First-principles data

CrFeHgZn [P4mm], at 2 GPa
functional: RPBE
remark: not the ground state; doubtful: it relaxed to a cell whose proportions differ from the given one's by over 8%
mean density of states in a window of roughly ±0.2 eV centred on EF: 0.616 states/eV per atom
⟨vF⟩: 3.061 10⁵ m/s
spin polarization P close to the Fermi level: -36.91 %
largest atomic spin magnetic moment: 3.434 Bohr magnetons

AuInO2 [#123]
functional: DFT (LDA)
mean density of states in a window of roughly ±0.2 eV centred on EF: 0.406 states/eV per atom
⟨vF⟩: 2.977 10⁵ m/s